DFT results

[DFT (PBEsol)] Ti₄Co₅Ni (space group P4/mmm), +1% biaxial strain in the (110) plane: cell volume per atom = 12 Å^3/atom
[DFT (PBE)] La₂PbHfO₆ (space group R3̄): cell volume per atom = 17 Å^3/atom
[PET-OMAD-S (machine-learned potential)] Co3ZnSi5 (space group P3m1), +3.6% biaxial strain in the (0001) plane: cell volume per atom = 13 Å^3/atom
[r²SCAN+rVV10] ordered SnS₁.₅Se₀.₅ (space group Pm): cell volume per atom = 24 Å^3/atom
[DFT (PBE)] Zr2HfN3 (space group Immm): cell volume per atom = 12 Å^3/atom
[Stillinger-Weber (force field)] ordered Cd₀.₂₅Hg₀.₂₅Zn₀.₅S (space group P3m1), -3% biaxial strain in the (0001) plane: cell volume per atom = 21 Å^3/atom
[PBE+U] Sr₂CaCr₂O₆ (space group I4/mmm): cell volume per atom = 14 Å^3/atom
[DFT (PBE)] ordered Sc₂FeIn₀.₅Al₀.₅ (space group Pmmm): cell volume per atom = 18 Å^3/atom